Calculated properties

crystal  space group  system  method  remark  isotropic hf interaction constant a of ⁶⁹Ga [MHz]  Ga-69 dipolar hyperfine constant A_dip (A∥ = A_iso + 2A_dip) [MHz]
wurtzite GaN  P63mc  S on N's site next to a vacancy of N, charge +1, spin 1/2, about C1 symmetry, nucleus: Ga with 4 N at 1.94 to 1.95 Å, 5.46 Å from the atom with the most spin  PBEsol on HSE06 geometries  the isotropic part lacks core polarization  58.6  1.93